Calculated properties

hydroxyl-terminated α-Al₂O₃(0001) at a bridging OH coverage of 15.3 nm⁻², N atom (bonded to 3 C and Al) of intact adsorbed AlH3(NEtMe2), coverage 0.73 per nm² | r2SCAN+rVV10 | shortest N-C bond distance 1.47 Å | longest N–C bond length 1.48 Å | length of the N–Al bond 2.23 Å | z − z(top heavy atom of the adsorbate-free surface) 4.3 Å